Calculated properties

At the DFT-r2SCAN level, the (111) surface of Pt7Cu (space group Fm-3m) (ending in Pt3Cu over 4 Pt) shows a work function of 5.56 eV. At the DFT-r2SCAN level, the (10-1) surface of AgSCN (space group C2/c) (ending in half a plane of Ag2N2 over C) shows a direction-averaged surface stress (tensile positive) of 0.2 N/m. According to r2SCAN+U, a (121̄) slab of BaMgMnF₇ (space group P2₁/c, #14) (terminated by 4 F, with F beneath) has a surface energy of 0.49 J/m^2. At the r2SCAN with HSE06 band edges level, interstitial Hf in Hf3ZrO8 (space group P-1) shows an ε(+3/+4) − Ev of 3.29 eV, an Ec − ε(+3/+4) of 2.22 eV, an ε(+2/+3) − Ev of 3.86 eV, an Ec − ε(+2/+3) of 1.65 eV, an ε(+1/+2) − Ev of 4.16 eV and an Ec − ε(+1/+2) of 1.35 eV. According to DFT-r2SCAN, a (101̄1) slab of YCo₃ (space group R3̄m, #166) (Y-terminated, with Co beneath) has a work function of 2.63 eV. According to DFT-HSE06, a pair made of La replacing Hf and La replacing Hf in monoclinic hafnium(IV) oxide has a metastable ε(-2/-1) − Ev of 0.96 eV and a metastable Ec − ε(-2/-1) of 4.73 eV. According to DFT-r2SCAN, a (112̄0) slab of Bi₆IrO₁₂ (space group R3̄, #148) (Bi-terminated, with O and BiO beneath, from the bulk band edges) has an electron affinity (EA) of 3.94 eV. According to r2SCAN+rVV10 with HSE06 band edges, Bi on the Te site in BiScTe₃ (space group R3m, #160) (3a (0, 0, 0.39)) has an ε(-1/0) − Ev of 0.01 eV and an Ec − ε(-1/0) of 1.28 eV.